Computed values

According to rev-vdW-DF2, the dissociation of adsorbed NH₃ into adsorbed NH₂ and H on Cl-precovered Rh(211) (5.6 Cl atoms per nm²) (1.07 nm² cell) (remark: not checked against measurements) has a reaction energy at infinite separation of the adsorbed species of 0.63 eV.

According to r²SCAN, a Ga atom (bonded to 4 O; 3.56 Å from the defect) at interstitial H (charge +1; as a hydroxyl; nearest metals Zn at 2.4 Å, In at 2.7 Å, In at 2.7 Å, In at 2.8 Å and Zn at 2.9 Å) in amorphous In-Ga-Zn oxide (In:Ga:Zn = 2:1:2) (remark: such values missed their lab check; a learned potential made the glass) has a ⁷¹Ga quadrupole coupling constant (C_Q) of 12.6 MHz and an EFG asymmetry parameter η of 0.88.

According to DD-PBE0 on HSE06 geometries, Al on Hf's site next to Y on Hf's site in monoclinic HfO2 (space group P21/c) (charge -1, spin 1/2, about C1 symmetry, nucleus: Y with 7 O at 2.14 to 2.53 Å, part of the defect, 2.53 Å from the atom with the most spin) (remark: this charge is never the stable one) has a ∫(ρ↑ − ρ↓) dV over the atom's Voronoi cell of 0.009 electrons.

According to HSE06 ΔSCF on r2SCAN+rVV10 geometries, an N atom (bonded to 2 C and Hf; one of 2 alike) of intact adsorbed Hf(NMe2)4 on clean Si₀.₅Ge₀.₅(100)-p(2×2) with buckled dimers (coverage 0.82 per nm²) (remark: its lab check passed, but had no case like this; one random arrangement of the alloy; a bond of the surface opens) has a binding energy E_b of the nitrogen 1s level with respect to the vacuum level of the surface without adsorbates (calibrated to one measured line) of 402.94 eV.